Simulation summary

Q: What does PBEsol give for stannite-type CdCu₂SiTe₄ (pressurized to 4 GPa)?
A: The calculated E_g is 0.50 eV.

Task: estimate the WC result for In₂NaSr (space group Fm3̄m) (-2.4% [110] uniaxial strain, lateral dimensions fixed).
Answer: calculated E_g 0.00 eV